First-principles data

wurtzite gallium nitride [P63mc, no. 186], K on the Ga site, energetically preferred configuration in each charge state by HSE06 hybrid DFT (remark: not checked against measurements) → (-/2-) thermodynamic transition level above the valence band edge 1.62 eV, pressure coefficient of ε(-1/-2) − E_V 4 meV/GPa, rate of change with pressure of E_C − E_T for the (-1/-2) level 34 meV/GPa
HfZrO4 [Cmmm], Gd on Zr's site by r2SCAN with HSE06 band edges + a polaron self-interaction correction (remark: the host's gap may be too narrow; this method missed its lab check; 4f levels left out) → (0/-) thermodynamic transition level above the valence band edge 0.54 eV, (0/-) thermodynamic transition level below the conduction band edge 4.76 eV
rutile germanium dioxide, As in an interstitial position by HSE06 hybrid DFT (remark: a lower state may be missing; the host's gap may be too narrow; this method missed its lab check) → (3+/+) thermodynamic transition level above the valence band edge 3.08 eV, (3+/+) thermodynamic transition level below the conduction band edge 0.72 eV
GaS (monolayer, freestanding) with O2 in place of one sulfur atom by HSE06 hybrid DFT (remark: the defect holds the carrier little better than the perfect sheet does; an unsure charge correction; such values missed their lab check) → (-/2-) thermodynamic transition level above the valence band edge 3.96 eV, (-/2-) thermodynamic transition level below the conduction band edge -0.73 eV, absolute (-1/-2) transition level (vacuum level = 0) -2.81 eV
ordered Sc0.125Al0.875N [Cm, no. 8], Ru on the Al site, chemically ordered alloy, 2a site, 4 N neighbors, mean bond length 1.91 Å by DD-RSH-CAM (remark: less sure for a partly filled d or f shell) → (2+/+) thermodynamic transition level above the valence band edge 1.43 eV, (2+/+) thermodynamic transition level below the conduction band edge 4.58 eV, (+/0) thermodynamic transition level above the valence band edge 3.02 eV, (+/0) thermodynamic transition level below the conduction band edge 3.00 eV, (0/-) thermodynamic transition level above the valence band edge 3.51 eV, (0/-) thermodynamic transition level below the conduction band edge 2.50 eV
Se on W's site in free-standing monolayer 2H-WSe2 by r2SCAN+rVV10 with spin–orbit coupling (remark: such values missed their lab check) → (+/0) thermodynamic transition level above the valence band edge -0.15 eV, (+/0) thermodynamic transition level below the conduction band edge 1.56 eV, absolute (+1/0) transition level (vacuum level = 0) -5.24 eV, (0/-) thermodynamic transition level above the valence band edge 0.93 eV, (0/-) thermodynamic transition level below the conduction band edge 0.48 eV, absolute (0/-1) transition level (vacuum level = 0) -4.16 eV
monoclinic HfO2 [P21/c], interstitial Ti, net spin 0 μB at charge +2 and 1 μB at charge +1 by DD-r2SCAN (remark: the spin is unsure; a lower electronic state was found) → (2+/+) thermodynamic transition level above the valence band edge 4.61 eV, (2+/+) thermodynamic transition level below the conduction band edge 1.97 eV
ordered In0.75Al0.25As [P-43m, no. 215], Zr on the In site, chemically ordered alloy by r2SCAN+rVV10 with HSE06 band edges + a hydrogenic model with r2SCAN's band mass (remark: spin-orbit coupling matters here, and is left out; less sure for a partly filled d or f shell; this method missed its lab check) → (+/0) thermodynamic transition level above the valence band edge 1.03 eV, (+/0) thermodynamic transition level below the conduction band edge 0.00 eV
Se adatom on free-standing monolayer InSe by rev-vdW-DF2 (remark: the same atoms are lower as another defect; such values missed their lab check) → (2+/+) thermodynamic transition level above the valence band edge -0.73 eV, (2+/+) thermodynamic transition level below the conduction band edge 2.19 eV, absolute (+2/+1) transition level (vacuum level = 0) -6.88 eV, (+/0) thermodynamic transition level above the valence band edge -0.18 eV, (+/0) thermodynamic transition level below the conduction band edge 1.64 eV, absolute (+1/0) transition level (vacuum level = 0) -6.34 eV
CaF2 (calcium fluoride) [Fm-3m, no. 225], Zn in an interstitial position by r2SCAN with HSE06 band edges (remark: a lower state may be missing; the host's gap may be too narrow) → (2+/0) thermodynamic transition level above the valence band edge 5.96 eV, (2+/0) thermodynamic transition level below the conduction band edge 3.48 eV, (0/2-) thermodynamic transition level above the valence band edge 8.67 eV, (0/2-) thermodynamic transition level below the conduction band edge 0.78 eV
an adatom of Au on the S face on free-standing monolayer WSSe (Janus 2H) by rev-vdW-DF2 (remark: such values missed their lab check) → (+/0) thermodynamic transition level above the valence band edge 0.29 eV, (+/0) thermodynamic transition level below the conduction band edge 1.45 eV, absolute (+1/0) transition level (vacuum level = 0) -5.35 eV, (0/-) thermodynamic transition level above the valence band edge 1.60 eV, (0/-) thermodynamic transition level below the conduction band edge 0.14 eV, absolute (0/-1) transition level (vacuum level = 0) -4.04 eV
rutile TiO2 [P42/mnm], interstitial Mn by r2SCAN with HSE06 band edges (remark: a lower state may be missing; less sure for a partly filled d or f shell; the host's gap is unsure) → (4+/3+) thermodynamic transition level above the valence band edge 2.32 eV, (4+/3+) thermodynamic transition level below the conduction band edge 1.06 eV, (3+/2+) thermodynamic transition level above the valence band edge 2.71 eV, (3+/2+) thermodynamic transition level below the conduction band edge 0.67 eV, (2+/+) thermodynamic transition level above the valence band edge 3.16 eV, (2+/+) thermodynamic transition level below the conduction band edge 0.22 eV
InGaZnO4 [P2/m], W on In's site, with its cations ordered, on the In site with 6 O neighbours at a mean 2.19 Å, net spin 0 μB at charge +3 and 1 μB at charge +2 by r2SCAN meta-GGA (remark: this method missed its lab check) → (3+/2+) thermodynamic transition level above the valence band edge 1.26 eV, (3+/2+) thermodynamic transition level below the conduction band edge 0.53 eV
H interstitial inside the layer of free-standing monolayer 1T-ZrS2 by HSE06 hybrid DFT (remark: a shallow level, mostly set by the cell's size; depends on the cell's size; the same atoms are lower as another defect; one charge is never the lowest in HSE06 (negative U); such values missed their lab check) → (+/0) thermodynamic transition level above the valence band edge 1.79 eV, (+/0) thermodynamic transition level below the conduction band edge 0.26 eV, absolute (+1/0) transition level (vacuum level = 0) -5.32 eV
beta-Ga2O3 [C2/m], interstitial Fe by r2SCAN with HSE06 band edges (remark: a lower state may be missing; less sure for a partly filled d or f shell; an unsure finite-size correction; the carriers may be the host's own; a charge may not be stable; the host's gap may be too narrow) → (4+/3+) thermodynamic transition level above the valence band edge 0.55 eV, (4+/3+) thermodynamic transition level below the conduction band edge 3.64 eV
an extra Y atom in organosilicate glass (SiCOH) with two methyl groups to three Si, mean over cells' lowest sites by PBEsol on r2SCAN geometries (remark: not checked against measurements; the glass is a bond-switching model) → (2+/+) thermodynamic transition level above the valence band edge 1.14 eV, (+/0) thermodynamic transition level above the valence band edge 4.58 eV
diamond cubic Si [Fd-3m], N on Si's site, in its lowest form at each charge by r2SCAN meta-GGA → (+/0) thermodynamic transition level above the valence band edge 0.16 eV, pressure coefficient of ε(+1/0) − E_V 43 meV/GPa, rate of change with pressure of E_C − E_T for the (+1/0) level -60 meV/GPa; vs experimental value: Si (Fd-3m): defect level below the conduction band = 0.33 eV (for N, donor, off-center substitutional site)
Ti on Hf's site in free-standing monolayer 1T-HfSe2 by dielectric-dependent range-separated hybrid r2SCAN (remark: such values missed their lab check) → (2+/0) thermodynamic transition level above the valence band edge -0.25 eV, (2+/0) thermodynamic transition level below the conduction band edge 2.30 eV, absolute (+2/0) transition level (vacuum level = 0) -6.74 eV, (0/-) thermodynamic transition level above the valence band edge 1.35 eV, (0/-) thermodynamic transition level below the conduction band edge 0.71 eV, absolute (0/-1) transition level (vacuum level = 0) -5.14 eV
alpha-Si3N4 [P31c], Fe on Si's site, on the 6c site with 4 N neighbours at a mean 1.74 Å by r2SCAN with HSE06 band edges (remark: less sure for a partly filled d or f shell; the host's gap may be too narrow; this method missed its lab check) → (+/0) thermodynamic transition level above the valence band edge 0.73 eV, (+/0) thermodynamic transition level below the conduction band edge 5.40 eV, (0/-) thermodynamic transition level above the valence band edge 1.68 eV, (0/-) thermodynamic transition level below the conduction band edge 4.45 eV, (-/2-) thermodynamic transition level above the valence band edge 4.33 eV, (-/2-) thermodynamic transition level below the conduction band edge 1.80 eV
α-Al2O3 [R-3c], H on O's site by r2SCAN with HSE06 band edges (remark: the carriers may be the host's own; a charge may not be stable; the host's gap may be too narrow; the carriers probably lie mostly on the host's atoms; this method missed its lab check) → (+/0) thermodynamic transition level above the valence band edge 7.04 eV, (+/0) thermodynamic transition level below the conduction band edge 1.07 eV, (0/-) thermodynamic transition level above the valence band edge 7.16 eV, (0/-) thermodynamic transition level below the conduction band edge 0.95 eV
cubic ceria, W in an interstitial position by r2SCAN with HSE06 band edges (remark: a lower state may be missing; spin-orbit coupling matters here, and is left out; less sure for a partly filled d or f shell; r2SCAN misplaces the host's 4f levels; an unsure finite-size correction; the host's gap may be too narrow) → (6+/4+) thermodynamic transition level above the valence band edge 1.44 eV, (6+/4+) thermodynamic transition level below the conduction band edge 2.19 eV
In_i in amorphous Al2O3, lowest-energy site per supercell, averaged over supercells by PBEsol on r2SCAN geometries (remark: not checked against measurements; a learned potential made the glass) → (3+/+) thermodynamic transition level above the valence band edge 1.37 eV, (+/0) thermodynamic transition level above the valence band edge 3.31 eV
α-quartz silica [P3221, no. 154], Cu-N pair (Cu_i–N_O), energetically preferred configuration in each charge state by HSE06 hybrid DFT (remark: not checked against measurements) → (2+/+) thermodynamic transition level above the valence band edge 0.66 eV
Re at the Mo site of a free-standing 2H-phase Janus MoSSe monolayer by rev-vdW-DF2 (remark: such values missed their lab check) → (+/0) thermodynamic transition level above the valence band edge 1.13 eV, (+/0) thermodynamic transition level below the conduction band edge 0.49 eV, absolute (+1/0) transition level (vacuum level = 0) -4.73 eV, (0/-) thermodynamic transition level above the valence band edge 1.83 eV, (0/-) thermodynamic transition level below the conduction band edge -0.21 eV, absolute (0/-1) transition level (vacuum level = 0) -4.03 eV